First-principles data

Q: What does r2SCAN give for F on O's site in amorphous InGaZnO4 of low density (5.53 g/cm³) (charge -1, as a fluoride ion, with two electrons trapped near it, with F bonded to Zn at 2.02 Å, In at 2.22 Å) (remark: a learned potential made the glass; in a larger cell the conduction band may take its electrons)?
A: The ω_max of the defect (harmonic, host fixed) is 331 cm^-1 and the net atomic charge of that F from Bader analysis is -0.81 e.